compound  case  functional  remark  electric quadrupole coupling constant C_Q of the O-17 nucleus [MHz]  quadrupolar asymmetry parameter ηQ
a-InGaZnO4 (cooling rate 3 K/ps)  O atom (bonded to 3 In at 2.05 to 2.20 Å), quenched structure 3, no defects  r2SCAN  such values missed their lab check; a learned potential made the glass  3.37  0.68